| Crystal | Space group | Functional | Volume [Å³/atom] |
|---|---|---|---|
| FeCo2Pd3 | Cm, #8 | EAM (force field) | 13.2 |
| InAlO3 | P63/mmc, #194 | MACE-MPA-0 (machine-learned potential) | 11.2 |
| BiSb | R3m | SevenNet-l3i5 (machine-learned potential) | 34.5 |
| ordered In0.4Ga0.6As0.8Sb0.2 | Cm, #8 | PET-OMAD-S (machine-learned potential) | 26.0 |